Ag2B (space group Pnnm) by r2SCAN+SOC (remark: doubtful: it includes the strain energy of another functional's geometry) -> ΔH_f 0.82 eV atom⁻¹
YAt3 (space group Cmcm) by r2SCAN+D3(BJ)-ATM (remark: doubtful: it includes the strain energy of another functional's geometry) -> ΔH_f -1.62 eV atom⁻¹
Cs2TlGaSe6 (space group Cm) by GGA-PBEsol -> ΔH_f -0.48 eV atom⁻¹
HfIrCu (space group Cmcm) by GGA-PBEsol -> ΔH_f -0.60 eV atom⁻¹
Rh4As4SeS3 (space group Cm) by LDA (remark: doubtful: it includes the strain energy of another functional's geometry) -> ΔH_f -0.68 eV atom⁻¹
Nb2Se5 (space group C2/m) by HSE06 (remark: doubtful: it includes the strain energy of another functional's geometry) -> ΔH_f -0.50 eV atom⁻¹
TiNiGe (space group Pnma) by MS-B86bl (remark: doubtful: it includes the strain energy of another functional's geometry) -> ΔH_f -0.75 eV atom⁻¹
PoSe2 (space group C2/m) by rVV10 (remark: doubtful: it relaxed to a cell whose proportions differ from the given one's by over 8%) -> ΔH_f -0.06 eV atom⁻¹
TaNb2Mn (space group Immm) by r²SCAN -> ΔH_f 0.03 eV atom⁻¹
HfTi2Te3H6 (space group Cm) by r²SCAN -> ΔH_f -0.46 eV atom⁻¹
RbK2LaBr6 (space group R3) by r2SCAN+SOC -> ΔH_f -2.22 eV atom⁻¹
SrVNO2 (space group Ima2) by mBEEF -> ΔH_f -2.31 eV atom⁻¹
ordered In0.8Ga0.2As (space group I-4) by MACE-MPA-0 (machine-learned potential) -> ΔH_f -0.26 eV atom⁻¹
Hf2NbC2 (space group R-3m) by HSE06 -> ΔH_f -0.80 eV atom⁻¹
CuNb3O8 (space group C2/c) by MACE-MPA-0 (machine-learned potential) -> ΔH_f -2.41 eV atom⁻¹
LaZr3 (space group P4/mmm) by vdW-DF-cx -> ΔH_f 0.11 eV atom⁻¹
CaMg3O4 (space group Cmmm) by r²SCAN -> ΔH_f -2.99 eV atom⁻¹
HfPbGe2O8 (space group Cmmm) by LDA -> ΔH_f -2.18 eV atom⁻¹
In2Si4O11 (space group P-1) by LDA (remark: doubtful: it includes the strain energy of another functional's geometry) -> ΔH_f -2.59 eV atom⁻¹
MgHfAs2 (space group R-3m) by r²SCAN -> ΔH_f -0.94 eV atom⁻¹
MgZn2WP4 (space group I-42m) by HSE06 (remark: doubtful: it includes the strain energy of another functional's geometry) -> ΔH_f -0.12 eV atom⁻¹
V4GaGe (space group P4/mmm) by SCAN+rVV10 (remark: doubtful: it includes the strain energy of another functional's geometry) -> ΔH_f -0.35 eV atom⁻¹
BaCuZn2 (space group R-3m) by HSE06 -> ΔH_f -0.15 eV atom⁻¹
HfTeS4 (space group C2/m) by r2SCAN+D3(BJ) -> ΔH_f -0.94 eV atom⁻¹